First-principles data

[r2SCAN+U] Mg2FeAlTi2(PO4)6 (R3), (01-12) surface: surface formation energy = 0.86 J/m²
[r2SCAN+rVV10] KAg2Te2 (P21/m), (110) surface: surface formation energy = 0.47 J/m²
[r²SCAN] triclinic Bi15SbO24(1 1 -1) (P1): surface formation energy = 0.20 J/m²
[r²SCAN] orthorhombic La8Ir24Ga15Bi(1 1 0) (Cmm2): surface formation energy = 1.43 J/m²
[r2SCAN+rVV10] triclinic CoSn15Te16(1 1 0) (P1): surface formation energy = 0.41 J/m²
[r2SCAN+rVV10] Mg3Ni2Al9 (Immm), (001) surface, no spin: surface formation energy = 1.08 J/m²
[r2SCAN+rVV10] trigonal SbTe2(10-11) (P-3m1) (remark: perhaps lowered by a distortion): surface formation energy = 0.25 J/m²
[r2SCAN+rVV10] tetragonal Ag2CdSiTe4(0 0 1) (I-4) (remark: may be polar): surface formation energy = 0.52 J/m²
[r2SCAN+U] spinel MnRh2O4(3 3 1): surface formation energy = 1.80 J/m²
[r²SCAN] triclinic Mg3AuAl4(HPO4)4(PO4)4·8H2O(0 0 1) (P1): surface formation energy = 0.69 J/m²
[r²SCAN] monoclinic Mg2BN2Cl(1 1 0) (C2/c): surface formation energy = 0.78 J/m²
[r²SCAN] hexagonal BaPd5(30-31) (P6/mmm): surface formation energy = 1.25 J/m²